Calculated properties

At the r2SCAN with HSE06 band edges level, Nb on Ti's site in ScTiSbO6 (P-31c) shows a unpaired electrons (charge +1) of 0.00, a unpaired electrons (charge 0) of 1 and a unpaired electrons (charge -1) of 0.00. According to r2SCAN with HSE06 band edges, C_O in hexagonal dysprosium oxide (site 1a at 0 0 0) (remark: further charges may be stable) has a unpaired electrons (charge +4) of 0.00, a unpaired electrons (charge +3) of 1, a unpaired electrons (charge 0) of 2, a unpaired electrons (charge -1) of 1 and a unpaired electrons (charge -2) of 0.00. At the r2SCAN with HSE06 band edges level, Al_Hf in strontium hafnium tin oxide Sr4Hf3SnO12 (P-1) (site 1a at 0 0 0) (remark: further charges may be stable) shows a unpaired electrons (charge 0) of 1 and a unpaired electrons (charge -1) of 0.00. At the r2SCAN+rVV10 with HSE06 band edges level, V_Te in defect chalcopyrite zinc gallium telluride shows a unpaired electrons (charge +2) of 0.00, a unpaired electrons (charge 0) of 0.00, a unpaired electrons (charge -1) of 1 and a unpaired electrons (charge -2) of 0.00. At the r2SCAN with HSE06 band edges level, Cr_Ge in tetragonal garnet calcium metagermanate (site 4a at 0 0.25 0.12) (remark: further charges may be stable) shows a unpaired electrons (charge +2) of 0.00, a unpaired electrons (charge +1) of 1 and a unpaired electrons (charge 0) of 2. According to r2SCAN with HSE06 band edges, C on Si's site in FeSi2 (Cmce) (site 16g at 0.13 0.04 0.73) has a unpaired electrons (charge +1) of 1, a unpaired electrons (charge 0) of 0.00 and a unpaired electrons (charge -1) of 1. According to r2SCAN with HSE06 band edges, Si_V in ilmenite-type CuVO3 (R-3) has a unpaired electrons (charge 0) of 1 and a unpaired electrons (charge -1) of 0.00. At the r2SCAN with HSE06 band edges level, O_i in strontium indium oxide Sr2In2O5 (C2/m) shows a unpaired electrons (charge +1) of 1, a unpaired electrons (charge 0) of 0.00, a unpaired electrons (charge -1) of 1 and a unpaired electrons (charge -2) of 0.00. At the r2SCAN+rVV10 with HSE06 band edges level, Sr_Sn in strontium tin sulfide Sr2SnS4 (Ama2) shows a unpaired electrons (charge +3) of 1, a unpaired electrons (charge +2) of 0.00, a unpaired electrons (charge 0) of 0.00 and a unpaired electrons (charge -2) of 0.00. According to r2SCAN+rVV10 with HSE06 band edges, V_Zr in cesium actinium zirconium selenide Cs2Ac2ZrSe6 (C2/m) (remark: further charges may be stable) has a unpaired electrons (charge +2) of 0.00, a unpaired electrons (charge 0) of 0.00, a unpaired electrons (charge -3) of 1 and a unpaired electrons (charge -4) of 0.00. At the r2SCAN with HSE06 band edges level, Bi_Zn in bismuth zinc vanadium oxide BiZn2VO6 (P-1) (site 2i at 0.28 0.91 0.59) (remark: further charges may be stable) shows a unpaired electrons (charge +3) of 0.00, a unpaired electrons (charge +2) of 1 and a unpaired electrons (charge +1) of 0.00. According to r2SCAN with HSE06 band edges, N vacancy in BaZrN2 (P4/nmm) (site 2c at 0.25 0.25 0.68) (remark: further charges may be stable) has a unpaired electrons (charge +2) of 1 and a unpaired electrons (charge +1) of 0.00. According to r2SCAN with HSE06 band edges, V_Nb in ferroelectric lithium niobate (remark: further charges may be stable) has a unpaired electrons (charge +3) of 2, a unpaired electrons (charge +2) of 1, a unpaired electrons (charge 0) of 1 and a unpaired electrons (charge -5) of 0.00. At the r2SCAN with HSE06 band edges level, Zr_Bi in BiSnSbO6 (P-31c) shows a unpaired electrons (charge +1) of 0.00, a unpaired electrons (charge 0) of 1 and a unpaired electrons (charge -1) of 0.00. At the r2SCAN+rVV10 with HSE06 band edges level, Ni_Zn in Zn2TeSe (P-4m2) shows a unpaired electrons (charge 0) of 2 and a unpaired electrons (charge -1) of 1. According to r2SCAN with HSE06 band edges, interstitial La in LaVO4 (P21/c) has a unpaired electrons (charge +3) of 0.00, a unpaired electrons (charge +2) of 1, a unpaired electrons (charge +1) of 2 and a unpaired electrons (charge 0) of 3. According to r2SCAN+rVV10 with HSE06 band edges, Eu_Ba in Ba-Mg-Bi compound Ba2MgBi2 (Cmc2_1) (site 4a at 0 0.03 0) (remark: further charges may be stable) has a unpaired electrons (charge 0) of 7. According to r2SCAN with HSE06 band edges, Mg_i in ilmenite-type magnesium metastannate (remark: further charges may be stable) has a unpaired electrons (charge +2) of 0.00 and a unpaired electrons (charge +1) of 1. At the r2SCAN+rVV10 with HSE06 band edges level, Be_Mo in molybdenite (molybdenum disulfide) (P6_3/mmc) (remark: further charges may be stable) shows a unpaired electrons (charge -1) of 1. At the r2SCAN+rVV10 with HSE06 band edges level, v_V in V2O5 (vanadium pentoxide) (Pnma) (site 4c at 0.37 0.25 0.02) (remark: further charges may be stable) shows a unpaired electrons (charge +3) of 0.00, a unpaired electrons (charge +2) of 1, a unpaired electrons (charge 0) of 1, a unpaired electrons (charge -1) of 0.00, a unpaired electrons (charge -2) of 1 and a unpaired electrons (charge -3) of 0.00. According to r2SCAN+rVV10 with HSE06 band edges, V_Zn in C10H10N2S6Zn (C2/c) (remark: further charges may be stable) has a unpaired electrons (charge 0) of 0.00, a unpaired electrons (charge -1) of 1 and a unpaired electrons (charge -2) of 0.00. At the r2SCAN with HSE06 band edges level, V_N in strontium tantalum nitride Sr2TaN3 (Cmc2_1) (site 8b at 0.14 0.2 0.53) (remark: further charges may be stable) shows a unpaired electrons (charge +2) of 1, a unpaired electrons (charge +1) of 0.00 and a unpaired electrons (charge 0) of 1. At the r2SCAN with HSE06 band edges level, Li_Mg in Ag2MgGeS4 (I-4) (remark: further charges may be stable) shows a unpaired electrons (charge 0) of 1 and a unpaired electrons (charge -1) of 0.00. According to r2SCAN with HSE06 band edges, Cu_Si in Cu2HgSiSe4 (Pmn2_1) (remark: further charges may be stable) has a unpaired electrons (charge 0) of 1, a unpaired electrons (charge -1) of 0.00 and a unpaired electrons (charge -2) of 1.